[SevenNet-0 (machine-learned potential)] CoPd3Si8 [Pm-3m]: longitudinal speed of sound in a polycrystal = 5.339 km/s, transverse speed of sound in a polycrystal = 1.907 km/s, elastic Debye temperature = 258.4 K
[DFT-r2SCAN] Y3Ir2Zn [P4/mmm] (remark: doubtful: the k-mesh, or the interpolation on it, may be too coarse): phonon-limited resistivity at 300 K = 15.8 μΩ cm
[DFT-PBEsol] CsRbPbBrI3 [No. 44] (remark: doubtful: the cell and its end members may not have kept one structure): energy of mixing from Cs2PbBrI3 and Rb2PbBrI3 in the Immm structure = 0.281 meV/atom
[DFT-PBEsol] Sc2HfNbO [P4/mmm]: density of states within about 0.2 eV of the Fermi level = 0.761 states/eV per atom, shear modulus (Hill average) = 71.20 GPa, Young's modulus (Hill average) = 181.1 GPa, elastic constant C11 = 199.6 GPa, elastic constant C12 = 98.51 GPa, elastic constant C13 = 97.47 GPa